Formula  System  Functional  Remark  Result
thermal ALD of RhSi on Si-terminated MnP-type RhSi(011) (axes b < a < c) from RhCl3, then Si3H8  doses: 10 Pa for 2 s then 100 Pa for 10 s, with 5 s purges  a mean-field microkinetic model on optB88-vdW//rev-vdW-DF2 (worse than guessing on published processes)  this model missed its lab check; growth from the precursor alone may be false; some by-products' volatility is assumed; saturation is unsure, as dense layers rebuild the surface; self-limited growth  net GPC (Rh, 100 °C) 2.9 atoms/nm²; net GPC (Si, 100 °C) 3.2 atoms/nm²
thermal ALD of Rh on Rh(111) from [RhCl(CO)2]2, then chd  doses: 10 Pa for 2 s then 100 Pa for 10 s, with 5 s purges, chd: 1,3-cyclohexadiene  a mean-field microkinetic model on r2SCAN+rVV10//rev-vdW-DF2 (worse than guessing on published processes)  this model missed its lab check; the model has no sink for the precursor's carbon, so any that stays limits growth; the slab's lower magnetic state isn't used; no growth of Rh; that may be false, as this functional puts deposition too far uphill; not yet steady  net GPC (Rh, 100 °C) 0.0065 atoms/nm²; net GPC (Rh, 200 °C) 0.13 atoms/nm²